First-principles data

CaAgSb (F-43m) by GGA-PBEsol (remark: doubtful: the gap is so narrow that the bands may be crossed or inverted) => calculated lowest direct bandgap 0.242 eV